Calculated properties

3C-SiC
functional: SCAN
remark: doubtful: it includes the strain energy of another functional's geometry
energy relative to the P3m1 structure: 1.09 meV/atom